DFT results

Calculations on In₂AlAs₂Sb (100) [Imm2] (8.5 Å thick) with WC yield an E_vac − E_VBM of 4.81 eV.
With PBE+D3, we obtain for a two-dimensional crystal of BiSbTe₃ [C2/m] (2L) an E_vac − E_VBM of 4.88 eV.
Calculations on a two-dimensional crystal of PtS₂ (platinum(IV) sulfide) [P3̄m1] (3L) with PBE+D3(BJ) yield an E_vac − E_VBM of 5.40 eV.
With PBE+D3(BJ), we obtain for a two-dimensional crystal of W₂S₃Se [Cm] (1 monolayer) (remark: doubtful) an E_vac − E_VBM of 5.72 eV.
With r2SCAN, we obtain for a two-dimensional crystal of MgGeTi₂O₆ (remark: doubtful) an E_vac − E_VBM of 6.94 eV.
With optB88-vdW, we obtain for InGa₂P₃ (010) [Imm2] (5.9 Å thick) an E_vac − E_VBM of 5.36 eV.
Calculations on CdMnTe₂ (112̄0) [P3m1] (6.8 Å thick) with HSE06 (remark: not the ground state) yield an E_vac − E_VBM of 5.54 eV.
With r2SCAN, we obtain for YSc₂In₂N₅ (010) [Imm2] (4.6 Å thick) an E_vac − E_VBM of 4.02 eV.
Calculations on a neutral Se-on-S antisite (site 2 of 3) in a sheet of SnSSe (27-atom cell) with PBE (remark: doubtful) yield an E_vac − E_VBM of 6.05 eV.
Calculations on the (11-20) surface of alpha-LiAlO2 [R-3m] (8.4 Å film) with PBEsol yield an E_vac − E_VBM of 5.87 eV.
Calculations on GeSiO₄ (100) [P4̄2₁m] (6.5 Å thick) with HSE06@PBE yield an E_vac − E_VBM of 9.86 eV.
Calculations on the (100) surface of BaCdAsF [P4/nmm] (8.8 Å film) with PBEsol yield an E_vac − E_VBM of 3.55 eV.
Calculations on the (11-20) surface of CdZnTe2 [P3m1] (11.3 Å film) with WC yield an E_vac − E_VBM of 5.36 eV.
Calculations on the (11-20) surface of SnSi3 [P3m1] (10.0 Å film, hydrogen-capped) with PBE yield an E_vac − E_VBM of 4.51 eV.
Calculations on a sheet of HfSSe [R3m] (3 layers) with PBE0@PBE (remark: doubtful) yield an E_vac − E_VBM of 7.23 eV.
With HSE06, we obtain for chalcopyrite silver gallium ditelluride (110) (6.7 Å thick) an E_vac − E_VBM of 5.77 eV.